Calculated properties

beta-Ga₂O₃, Ga interstitial (Gaᵢ), total magnetization (μB): 0 for q = +3, 1 for q = +2 by DD-r2SCAN (remark: one charge is never the lowest (negative U); the host also self-traps holes; such values missed their lab check) → emission FWHM at 0 K for hole capture in charge state +2 0.64 eV
m-HfO₂, Mo interstitial (Moᵢ), N↑ − N↓ equivalent to 1 μB at q = +3 and 2 μB at q = +2, higher-lying local minimum at q = +2 by HISS (remark: a lower electronic state was found; such values missed their lab check) → 0 K emission peak width (FWHM) for capture of a CBM electron by the +3 charge state 0.47 eV
zinc-blende SiGe, Mn on the Si site (MnSi), ordered compound, not a random alloy, M_tot(q = 0) = 3 μB, M_tot(q = -1) = 4 μB by HISS (remark: may be a broken-symmetry spin state; such values missed their lab check) → emission FWHM at 0 K for hole capture in charge state -1 0.07 eV
alpha-quartz SiO2 [P3221], Pd on Si's site, net spin 2 μB at charge 0 and 1 μB at charge -1, in a metastable form at charge 0 by DD-r2SCAN (remark: a lower state was found; such values missed their lab check) → 0 K emission peak width (FWHM) for capture of a CBM electron by the 0 charge state 0.57 eV, emission FWHM at 0 K for hole capture in charge state -1 0.56 eV
bixbyite In₂O₃, missing In atom (VIn), 6-fold O-coordinated In site, mean distance 2.19 Å, total magnetic moment 2 μB for q = +1 and 1 μB for q = 0 by HSE06 (remark: the same atoms are lower as another defect; such values missed their lab check) → 0 K emission peak width (FWHM) for capture of a CBM electron by the +1 charge state 0.48 eV
wurtzite AlN [No. 186], missing N atom (VN), total magnetization (μB): 0 for q = +1, 1 for q = 0 by r2SCAN (remark: such values missed their lab check) → emission FWHM at 0 K for hole capture in charge state 0 0.55 eV
4H-SiC [P63mc], Co on Si's site, on the hexagonal site of Si, net spin 0 μB at charge +1 and 1 μB at charge 0 by HSE06 (remark: a lower electronic state was found; such values missed their lab check) → 0 K emission peak width (FWHM) for capture of a CBM electron by the +1 charge state 0.41 eV
diamond cubic Si, divacancy (V2) (VSi–VSi), total magnetization (μB): 1 for q = +1, 0 for q = 0 by DD-r2SCAN (remark: may be a broken-symmetry spin state; such values missed their lab check) → 0 K emission peak width (FWHM) for capture of a CBM electron by the +1 charge state 0.09 eV, emission FWHM at 0 K for hole capture in charge state 0 0.07 eV
alpha-Al2O3 [R-3c], Pd on Al's site, net spin 1 μB at charge -2 and 0 μB at charge -3 by r2SCAN (remark: such values missed their lab check) → emission FWHM at 0 K for hole capture in charge state -3 0.56 eV
β-Si₃N₄, Rh on the Si site (RhSi), total magnetization (μB): 1 for q = -4, 0 for q = -5 by r2SCAN (remark: an unsure charge correction; such values missed their lab check) → emission FWHM at 0 K for hole capture in charge state -5 0.52 eV
diamond (C), C vacancy (VC), N↑ − N↓ equivalent to 0 μB at q = 0 and 1 μB at q = -1, higher-lying local minimum at q = -1 by DD-r2SCAN (remark: the spin is unsure; may be a broken-symmetry spin state; such values missed their lab check) → 0 K emission peak width (FWHM) for capture of a CBM electron by the 0 charge state 0.22 eV, emission FWHM at 0 K for hole capture in charge state -1 0.25 eV
Si2N2O [Cmc21], vacancy of Si, net spin 1 μB at charge -3 and 0 μB at charge -4 by r2SCAN (remark: an unsure charge correction; such values missed their lab check) → 0 K emission peak width (FWHM) for capture of a CBM electron by the -3 charge state 0.59 eV, emission FWHM at 0 K for hole capture in charge state -4 0.53 eV
zinc-blende InP [F-43m], Ga on P's site, net spin 2 μB at charge 0 and 1 μB at charge -1 by DD-r2SCAN (remark: the spin is unsure; such values missed their lab check) → emission FWHM at 0 K for hole capture in charge state -1 0.14 eV
InGaZnO₄ [No. 10], complex of a H interstitial and a F interstitial (Hᵢ–Fᵢ), cation-ordered structure, total magnetic moment 1 μB for q = +1 and 0 μB for q = 0 by DD-r2SCAN (remark: the same atoms are lower as another defect; such values missed their lab check) → 0 K emission peak width (FWHM) for capture of a CBM electron by the +1 charge state 0.56 eV
zinc-blende GaP, Au on the Ga site (AuGa), total magnetization (μB): 3 for q = +1, 2 for q = 0 by HISS (remark: the spin is unsure; such values missed their lab check) → 0 K emission peak width (FWHM) for capture of a CBM electron by the +1 charge state 0.14 eV
monoclinic ZrO₂ [No. 14], Re on the Zr site (ReZr), total magnetization (μB): 1 for q = -4, 0 for q = -5 by HSE06 (remark: one charge is never the lowest (negative U); the host also self-traps holes; such values missed their lab check) → emission FWHM at 0 K for hole capture in charge state -5 0.48 eV